Calculated properties

VSnS3Se (P2_1/m), free-standing 2D crystal, thickness 1 layer / revPBE (remark: doubtful) / E_vac − EF 5.59 eV
CeZrO2S2 (R3m) / SevenNet-l3i5+D3(BJ) (machine-learned potential) / mean atomic volume 19.2 A^3/atom
rhombohedral GeSe, free-standing 2D crystal, thickness 1 layer / PBE / me* 0.31 m₀
Al6P2AsSb3 (Pmm2), Ru_Al center (site 5 of 6), site fraction 1/24 / PBE (remark: doubtful: it includes the strain energy of another functional's geometry) / energy of substitution 2.29 eV
Mo (Im-3m), (110)-oriented surface, 15.5 Å thick film / LDA (remark: doubtful: it includes the strain energy of another functional's geometry) / γ_surf 3.17 J m-2; vs experiment: Mo (bcc, Im-3m): mean surface energy 2.2 J/m²
Ba2SnTiO6 (Fm-3m), Ta_Sn center, site fraction 1/4 / r2SCAN / lattice parameter a 8.130 Å / mean dopant–neighbour distance over the 6 closest atoms 2.017 Å / ΔV/V (per-atom volumes) -0.061 %
Mo3CrN4 (P-3m1), In substituting for Cr, 1 in 4 / BLYP (remark: doubtful: it includes the strain energy of another functional's geometry) / energy of substitution 3.83 eV
wurtzite SiC / HSE06@PBE / calculated smallest valence-to-conduction band gap at the same k-point 5.060 eV; vs experiment: SiC (cubic, F-43m): smallest direct gap 6.0 eV (300 K)
Pt3S2Se4 (C2/m), Sb_S center, site fraction 1/6 / PBE+D3(BJ) / energy of substitution 0.12 eV
α-V2O5 (Pmmn), free-standing 2D crystal, thickness of 2 layers / LDA / E_vac − E_CBM 7.24 eV; vs experiment: V2O5 (Pmmn): electron affinity 6.46 eV
FeRuZnGe (I4/mmm) / PBE / ΔEf 0.00 eV per atom
RuCo2, (100) slab, approximately 9 Å in thickness, {10-12}-oriented in the parent hexagonal frame, rhodium in place of the outermost cobalt / LDA / E_vac − EF 4.90 eV
LiPd2Sn (Fm-3m), Cu_Pd center, site fraction 1/16 / r2SCAN / lattice parameter a 6.290 Å / mean dopant–neighbour distance over the 8 closest atoms 2.682 Å / ΔV/V (per-atom volumes) -0.255 %
quartz (SiO2) (P3_221) / PBEsol (remark: doubtful) / mh* (harmonic average over directions) 3.292 m₀
RuCuAl4 (R-3m), (11-20) surface, 6.1 Å film / PBE / E_vac − EF 4.41 eV
HfGa (P-6m2) / r2SCAN (remark: doubtful: it includes the strain energy of another functional's geometry) / ΔEf -0.26 eV per atom